Calculated properties

[r²SCAN] nitrogen vacancy (V_N) in the vicinity of the Si3N4/Si(111) interface, distance to interface 2 = 4.2 Å, in a-Si3N4, Si coordination number 3 (remark: one site in one model; shallow levels aren't counted; includes a wider rearrangement of the stack): equilibrium trap charge state with EF at Ev of Si = 1 e, most stable charge state for a Fermi level at the Si conduction-band edge = 0.00 e
[HISS] H-decorated C_Si near the (001) Si–SiO2 interface, located in Si, interface 1 at a distance of 3.8 Å (remark: one site in one model; shallow levels aren't counted): equilibrium trap charge state with EF at Ev of Si = 0.00 e, most stable charge state for a Fermi level at the Si conduction-band edge = -1 e
[r²SCAN] •Si≡Si_3 centre near the interface of Si(001)/SiO2/La:HfO2, top interface SiO2/Si(001), no. 1, 0.7 Å on the Si side (remark: one site in one model; shallow levels aren't counted): equilibrium trap charge state with EF at Ev of Si = 0.00 e, most stable charge state for a Fermi level at the Si conduction-band edge = -1 e
[TASK] Si dangling bond (three Si back bonds) near the interface of Hf0.5Zr0.5O2/SiO2/Si(001), 0.7 Å inside the Si from interface 4, where its bottom (001) surface meets SiO2 (remark: one site in one model; shallow levels aren't counted): equilibrium trap charge state with EF at Ev of Si = 0.00 e, most stable charge state for a Fermi level at the Si conduction-band edge = -1 e